DFT results

According to RPBE//rev-vdW-DF2, the splitting of surface-bound HI into hydrogen and iodine adatoms on the (0001) face of ruthenium precovered with 11.8 oxygen atoms per square nanometer (supercell area of 1.02 nm²) (remark: any barrier to entering the layer is left out; the saddle is mainly another motion than the bond's breaking) has an energy of the transition state relative to the gas-phase reactant of 0.44 eV.